| Crystal | Symmetry | System | Functional | Remark | Defect formation energy [eV] |
|---|---|---|---|---|---|
| Si₄C | #12 | V_Si (q = 0) center (site 3 of 4), in the silicon-rich limit, using a cell of 30 atoms | WC | doubtful: it includes the strain energy of another functional's geometry | 0.67 |
| InAl3P3As | R3m | neutral In vacancy, 32-atom cell, from the pure elements | PBEsol+D3(BJ) | doubtful: it includes the strain energy of another functional's geometry | 4.16 |
| PdCuZn₂ | #123 | Cu_Zn (q = 0) center, 32-atom supercell, referenced to the pure elements | PBEsol | - | 0.30 |
| IrCo₁₄Ni | #123 | V_Co (q = 0) center (site 5 of 5), 32-atom supercell, referenced to the pure elements | r2SCAN | - | 1.78 |
| YMn₂Al₂C | #123 | Mn_Al (q = 0) center, 24-atom supercell, referenced to the pure elements | AM05 | doubtful: it includes the strain energy of another functional's geometry | 1.63 |
| Ba₈AuAg₃ | #166 | V_Ag (q = 0) center, 24-atom supercell, referenced to the pure elements | r2SCAN | - | 0.38 |
| CaMg₆In₄ | #187 | V_In (q = 0) center (6-fold site), 33-atom supercell, referenced to the pure elements | HSE06 | doubtful: it includes the strain energy of another functional's geometry | 0.83 |
| LaY₂Pd₉ | #123 | Nᵢ (q = 0) center, 24-atom supercell, referenced to the pure elements | PBEsol | - | 1.31 |
| VCrMnSi | #216 | Vac_Cr (q = 0) center, 32-atom supercell, referenced to the pure elements | PBEsol | - | 0.91 |
| Ag2Cu3Al2 | R3m | neutral C interstitial, 28-atom cell, from the pure elements | BEEF-vdW | doubtful: it includes the strain energy of another functional's geometry | 2.30 |
| Pt₂Ni₃B₂ | #12 | V_B (q = 0) center, 35-atom supercell, referenced to the pure elements | PET-OMat-S (machine-learned potential) | - | 0.78 |
| ZnO (zinc oxide) | #160 | Hᵢ (q = 0) center, in the oxygen-rich limit, using a cell of 32 atoms | r2SCAN+D3(BJ)-ATM | doubtful: it includes the strain energy of another functional's geometry | 1.51 |
| MgCrPd₆ | #123 | V_Pd (q = 0) center (next to 4 Cr and 8 Pd), 32-atom supercell, referenced to the pure elements | PET-OMat-S (machine-learned potential) | - | 1.41 |
| ordered In₀.₁₂₅Ga₀.₈₇₅As₀.₃₇₅Sb₀.₆₂₅ | #6 | V_As (q = 0) center (site 2 of 3), 32-atom supercell, referenced to the pure elements | PBEsol | - | 2.09 |
| CaCr2B6 | Immm | neutral B vacancy (site 1 of 2), 27-atom cell, from the pure elements | LDA | doubtful: it includes the strain energy of another functional's geometry | 1.91 |
| SrCa3Mg4 | P4/mmm | neutral Ca-on-Sr antisite, 32-atom cell, from the pure elements | PET-MAD-S 1.6 (machine-learned potential) | - | -0.06 |